DFT results

α-cristobalite SiO2(101) with 4.9 single silanols per nm², band of the antisymmetric C-H stretch of CH3 bonded to N (the higher in wavenumber of 2 such; one mode per cell) at the reacting site after the step O-HfCl3* + MeNH2 → O-HfCl2(NHMe)* + HCl (earlier: HfCl4 binds at O-H and loses Cl as HCl), 1.6 nm² cell by r2SCAN+rVV10 (remark: not checked against measurements; the product may have lower forms) -> IR intensity per cell with the field normal to the surface 14 km/mol
Cu (#225), ordered substitutional alloy with In occupying 1/16 of the Cu sites, neutral Im-3m Cu15In cell, [110] uniaxial tensile loading, all other stresses relaxed to zero by DFT (r2SCAN) -> energy relative to the unstrained structure at 1% tensile strain 0.5 meV/atom, energy relative to the unstrained structure at 2.5% tensile strain 2.7 meV/atom, energy relative to the unstrained structure at 5% tensile strain 8.8 meV/atom, energy relative to the unstrained structure at 6.2% tensile strain 12.5 meV/atom, energy relative to the unstrained structure at 7.5% tensile strain 16.1 meV/atom, energy relative to the unstrained structure at 10% tensile strain 22.4 meV/atom
amorphous In-Ga-Zn oxide (In:Ga:Zn = 2:1:3), O atom (of a hydroxyl; neighbours Zn at 2.05 Å (which has 4 O), In at 2.20 Å (6 O), In at 2.50 Å (6 O); H at 0.970 Å; 0.97 Å from the defect) at interstitial H (charge +1; as a hydroxyl; nearest metals Zn at 2.4 Å, In at 2.5 Å, Zn at 2.7 Å, In at 2.7 Å and Ga at 3.0 Å), 1 eV broadening, energy scale calibrated to ZnO's measured peak by LAK with a full core hole on r2SCAN geometries (remark: such values missed their lab check; a learned potential made the glass; includes a lasting rearrangement of the glass) -> oxygen K-edge XAS onset (0.25 Mb cross-section threshold) 533.28 eV, spectral centroid E_c of the oxygen K-edge absorption in the range 528 to 548 eV 539.00 eV, O K-edge XAS peak position (1st of 2 peaks) 535.4 eV, O K-edge absorption peak energy (2nd of 2 peaks) 539.6 eV
TaCl5(ads) → TaCl4(ads) + Cl(ads) on TaSi2(10-12) (Si termination, Ta precoverage 17.7 nm⁻²), lateral cell area: 1.53 nm² by harmonic transition-state theory on optB88-vdW//rev-vdW-DF2 (remark: the same calculation in rev-vdW-DF2 missed its lab check on clean surfaces' barriers; the layer has a lower arrangement that the search missed; the surface itself rearranges; may be too fast, as any rise to the separated fragments isn't counted) -> reactive sticking coefficient at 300 °C (log10) 0.0
SiHMe3 adsorbed on hydroxylated bixbyite Y2O3(111), with 3.1 bridging OH per nm², non-dissociative adsorption, θ = 0.52 nm⁻² by r2SCAN+rVV10 (remark: at best metastable, as a reacted form is lower in r2SCAN+rVV10) -> length of the shortest adsorbate-to-surface H-Y bond 2.84 Å, largest change in Si–H bond distance upon adsorption 0.015 Å
the aqueous cleavage of the Si-N bond of Si(NH2)3-NHBH2 (a cluster model of SiBN) by water (helped by H3PO4), 3 further explicit waters, etchant at 1 mol/L, associative path by r2SCAN-D4/SMD//B3LYP-D4 (remark: this method missed its lab check; the change with temperature is unreliable; probably overstates the barrier, as another protonated group would leave first; ωB97M-V's Si-N barriers are far below those from measured etch rates) -> log10 of the Eyring rate constant per bond (s⁻¹) at 80 °C and 1 M etchant -1.0, log10 of the Eyring rate constant per bond (s⁻¹) at 160 °C and 1 M etchant 1.7
amorphous In-Zn mixed oxide with a molar In-to-Zn ratio of 5:1, In atom (neighbours O at 2.05, 2.08, 2.10, 2.12 and 2.17 Å; nearest metal Zn at 3.13 Å; 2.7 Å from the defect) at an O vacancy (charge +2; the missing O was bonded to 4 In; nearest metals In at 2.3 Å, In at 2.7 Å, In at 2.7 Å, In at 2.8 Å and In at 3.4 Å) by DFT (r2SCAN) (remark: not checked against measurements; a learned potential made the glass; without the cell's charged background, about 0.2 eV higher per unit of positive charge; with the core hole its sign may differ) -> In 1s XPS binding energy shift (initial-state approximation) referenced to the mean of all In sites in the defect-free film -0.12 eV, change in the atom's initial-state In 1s binding energy on introducing the defect 0.38 eV
the aqueous cleavage of the Ti-N bond of TiF3-NHTi(OH)3 (a cluster model of the oxidised surface of a nitride of Ti) by acid hydrolysis with H3O⁺, 3 further explicit waters, etchant at 1 mol/L, hydrolysis by PBE0-D3(BJ)/SMD//B3LYP-D4 (remark: this method missed its lab check; includes the metal's uptake of water; the metal may hold too few waters; forms with a further bridge, which can be much lower, were left out) -> G_rel of the reactant complex (RC) at 25 °C, with the infinitely separated reactants set to zero -61.4 kJ/mol, Gibbs energy of the transition state relative to the separated reactants (Ti-N breaking and H transfer, 25 °C) -24.1 kJ/mol, ΔG of the product complex vs. separated reactants (25 °C) -124.9 kJ/mol
wurtzite GaN, calcium–beryllium complex (Ca_Ga–Be_Ga), net spin moment: 1 μB for charge +1, 0 μB for charge 0 by DFT (r2SCAN) (remark: one charge would lose its carrier to a band; such energies were too low in their lab check) -> E_em for electron capture at q = +1 (vertical, if radiative) 1.50 eV, vertical absorption energy for exciting a valence band electron to the defect at charge +1 0.87 eV
AlInP2 (#115), ruthenium substitutional on indium by DFT (r2SCAN) -> Bader charge on Ru for defect charge state q = +1 0.25 e, Bader charge on Ru for defect charge state q = 0 0.23 e
N5Ta4 (#87), potassium hopping between interstitial positions by optB86b-vdW on r2SCAN geometries (remark: not checked against measurements) -> 3D migration barrier 5.44 eV, highest saddle-point energy along the K diffusion path relative to bulk K 9.26 eV
non-crystalline Ga2O3, O atom (bonded to 4 Ga; 3.04 Å from the defect) at interstitial H (charge +1; as a hydroxyl; nearest metals Ga at 2.4 Å, Ga at 2.5 Å, Ga at 2.5 Å, Ga at 2.6 Å and Ga at 3.0 Å) by HSE06 on r2SCAN geometries (remark: such values missed their lab check; a learned potential made the glass) -> electric quadrupole coupling constant C_Q of the O-17 nucleus -3.81 MHz
polar o-ZrO2 co-doped on the cation sublattice with La (12.5%) and W (6.25%), fully relaxed, single Zr26La4W2O64 SQS by r2SCAN+rVV10 -> density (ρ) 6.322 g cm⁻³, effective infrared-active mode frequency 269 cm^-1
CH3CHCHC(CH3)O_ads → CH3CCHC(CH3)O_ads + H_ads on aluminum-terminated Ni2Al3(10-11) by RPBE//rev-vdW-DF2 -> transition-state energy relative to the adsorbed reactant 1.92 eV, E_TS relative to the gas-phase reactant -0.08 eV
4H-SiC (P63mc), interstitial Ru, net spin 1 μB at charge +1 and 0 μB at charge 0, in a metastable form at charge 0 by DFT (r2SCAN) (remark: one charge is never the lowest (negative U); this method missed its lab check) -> charge-state transition level (+/0) referenced to the VBM 2.18 eV, charge-state transition level (+/0) under the CBM 0.43 eV
NiSi2 (#225), neutral nickel vacancy defect by RPBE on r2SCAN geometries (remark: not checked against measurements) -> defect formation energy with the Ni chemical potential set to bulk Ni 2.22 eV
vapor-phase ligand metathesis of ReF6 with AlH(CH3)2 giving ReHF5 and Al(CH3)2F by PW6B95-D3(BJ)//ωB97X-D3(BJ) (remark: not checked against measurements; strong spin-orbit coupling is left out) -> ΔH≠ at T = 298 K, doublet spin surface, step 1 of 2, relative to separated reactants -15.5 kJ/mol
rhombohedral AlLaO3, vacancy–fluorine complex (Vac_Al–F_O), in the q = -2 charge state by DFT (r2SCAN) -> Bader partial charge q on one oxygen atom lying 2.2 Å from the defect center -1.45 e, O Bader charge (mean of 3 atoms, 2.3 Å from defect centre) -1.45 e, Bader partial charge q on one lanthanum atom lying 2.7 Å from the defect center 2.16 e, La Bader charge (mean of 3 atoms, 2.8 Å from defect centre) 2.15 e, Bader partial charge q on one aluminum atom lying 2.9 Å from the defect center 2.51 e, Bader partial charge q on one oxygen atom lying 3.0 Å from the defect center -1.45 e
AlN (P63mc) with As on 2.78% of the N sites (1.3×10²¹ cm⁻³), periodic array of neutral dopants, at the undoped r2SCAN lattice, no spin-orbit coupling by HSE06 on r2SCAN geometries (remark: not checked against measurements; the valence band edge is ill-defined) -> calculated band centre of the second-lowest impurity band in the band gap above the VBM 1.03 eV, calculated second-lowest gap impurity band minimum relative to the VBM 0.89 eV, calculated maximum energy of the second-lowest defect band in the gap above the VBM 1.20 eV, filling of the second-lowest dopant-induced band in the gap 100 %, As-projected weight of the second-lowest impurity band within the bandgap 38 %, share on As's neighbours of the second-lowest impurity band in the gap 14 %
hexagonal La2O3 (P-3m1), Al on La's site next to N on O's site, charge +2, at a 4-fold site of O, C1 symmetry, atom: the defect's N, with 1 O, 1 Al and 2 La as neighbours by DFT (r2SCAN) -> largest principal self-force constant with all other atoms frozen 31.2 eV/Å², on-site force constant along the intermediate principal axis (all other atoms fixed) 13.7 eV/Å², self-force constant along the softest principal axis with the rest of the lattice frozen 3.25 eV/Å²
AlN (#186), O_N at a perfect a-type screw dislocation in the basal plane, Burgers vector 1/3⟨11-20⟩, line along ⟨11-20⟩, core structure: shuffle set, in the middle of a six-membered ring, one defect per 12.4 Å of line by DFT (r2SCAN) (remark: this method missed its lab check in Si) -> defect–dislocation binding energy at E_F = E_V + 0.28 eV, positive for attraction 0.60 eV, defect–dislocation binding energy at E_F = E_V + 4.6 eV, positive for attraction 2.80 eV
S on O's site near the interface of amorphous SiO2 on monolayer MoS2, 3.2 Å into the amorphous SiO2 from interface 2, at a site bonded to 2 Si, Fermi level at the VBM of monolayer MoS2, against orthorhombic S8 and O2 molecules by HSE06+D3(BJ) (remark: one site in one model; not checked against measurements) -> formation energy, charge state 0 3.34 eV
single Cr adatom on a MoSe2 monolayer by HSE06//r2SCAN+rVV10 (remark: the same calculation in r2SCAN+rVV10 missed its lab check on barriers) -> E_a for hopping along the fast-diffusion direction 0.146 eV
ZrO2 + 6.25 at.% Ge + 6.25 at.% Ce (cation basis), orthorhombic Pbca, antipolar, fully relaxed, single Zr28Ge2Ce2O64 SQS by DFT (r2SCAN) (remark: not checked against measurements) -> calculated E_g (counting any defect levels) 2.2 eV